DFT results

According to HSE06, a barium-for-hafnium substitution adjacent to a titanium-for-hafnium substitution in baddeleyite-type hafnium oxide (charge -3, spin 1/2, about C1 symmetry, nucleus: Hf with 7 O at 2.06 to 2.21 Å, 3.2 Å from the atom with the most spin) (remark: hardly checked against measurements for such a metal; the isotropic part lacks core polarization) has an isotropic ¹⁷⁷Hf hyperfine coupling a of 16.3 MHz and an axial ¹⁷⁷Hf hyperfine coupling b (A∥ = a + 2b) of 0.30 MHz.